HSE06 predicts that Mg2Hg2Se3Te (space group R3m) (-1% biaxial strain in the (11-20) plane) has a volume of 29.2 Å³ per atom.

PBEsol gives orthorhombic CdZn2S3 (space group Imm2) a volume of 20.9 Å³ per atom.